Formula, Space group, Case, Method, Remark, Result
HfZrO4, Pc, "Ge on Hf's site, net spin 0 μB at charge 0 and 1 μB at charge -1", r2SCAN, one charge is never the lowest (negative U); such energies were too low in their lab check, vertical electron photoionization energy of the defect in charge state -1 2.76 eV
c-indium oxide, -, "C_O–H_i complex, total magnetic moment 1 μB for q = 0 and 0 μB for q = -1", HSE06, one charge is never the lowest (negative U); such energies were too low in their lab check, vertical electron photoionization energy of the defect in charge state -1 1.22 eV
anatase (titanium dioxide), -, "Ni_Ti defect, total magnetic moment 2 μB for q = +2 and 1 μB for q = +1", DD-r2SCAN, the same atoms are lower as another defect; the host also self-traps holes; such values missed their lab check, "vertical valence-band-to-defect transition energy, initial charge +2 2.02 eV"
4H-silicon carbide, -, "Ti_Si–H_i complex, at the k site of the Si sublattice, magnetization 1 μB (charge state 0) and 0 μB (charge state -1), metastable geometry in charge state 0", HISS, one charge is never the lowest (negative U); a lower electronic state was found; such values missed their lab check, "vertical electron photoionization energy of the defect in charge state -1 3.24 eV; Eem for hole capture at q = -1 (vertical, if radiative) 0.44 eV"
monoclinic hafnium oxide, P21/c, "Sn_Hf–Ta_Hf complex, total magnetic moment 1 μB for q = -2 and 2 μB for q = -3", HSE06, the pair isn't bound at some charges; such energies were too low in their lab check, vertical electron photoionization energy of the defect in charge state -3 0.96 eV
monoclinic zirconia, P21/c, "Ir_Zr defect, total magnetic moment 1 μB for q = -4 and 0 μB for q = -5", HISS, it has rearranged away from the named sites; one charge is never the lowest (negative U); such values missed their lab check, vertical electron photoionization energy of the defect in charge state -5 2.02 eV
diamond cubic silicon, -, "Ge_Si–N_Si complex, total magnetic moment 1 μB for q = 0 and 0 μB for q = -1", HISS, such values missed their lab check, "vertical electron photoionization energy of the defect in charge state -1 0.60 eV; Eem for hole capture at q = -1 (vertical, if radiative) 0.82 eV; vertical valence-band-to-defect transition energy, initial charge 0 1.40 eV"
beta-gallium oxide, C2/m, "N_O–Vac_O complex, first O site 3-coordinate by Ga, mean 1.91 Å, second O site 4-coordinate by Ga, mean 2.01 Å, spin-only moments 1 μB (charge 0) and 0 μB (charge -1), charge -1 in a higher-lying local minimum", r2SCAN, one charge is never the lowest (negative U); such energies were too low in their lab check, vertical electron photoionization energy of the defect in charge state -1 1.74 eV
hafnon (hafnium silicate), -, "Sb_Hf defect, total magnetic moment 1 μB for q = -2 and 0 μB for q = -3", HSE06, one charge is never the lowest (negative U); a lower electronic state was found; such energies were too low in their lab check, "vertical electron photoionization energy of the defect in charge state -3 3.41 eV; Eem for hole capture at q = -3 (vertical, if radiative) 3.83 eV"
alpha-alumina, -, "Cl_O defect, total magnetic moment 1 μB for q = 0 and 0 μB for q = -1", DD-r2SCAN, one charge is never the lowest (negative U); such values missed their lab check, "vertical electron photoionization energy of the defect in charge state -1 3.57 eV; Eem for hole capture at q = -1 (vertical, if radiative) 6.58 eV"
wurtzite aluminum nitride, -, "Mg_Al–H_i complex, μ_tot(q = 0) = 0 μB, μ_tot(q = -1) = 1 μB, q = -1 in a metastable atomic configuration", HISS, one charge is never the lowest (negative U); such values missed their lab check, "vertical electron photoionization energy of the defect in charge state -1 5.03 eV; Eem for hole capture at q = -1 (vertical, if radiative) 1.58 eV"
hexagonal lanthanum oxide, P-3m1, "Sr_La defect, total magnetic moment 2 μB for q = +1 and 1 μB for q = 0", DD-r2SCAN, the same atoms are lower as another defect; the host also self-traps holes; such values missed their lab check, "vertical valence-band-to-defect transition energy, initial charge +1 2.04 eV"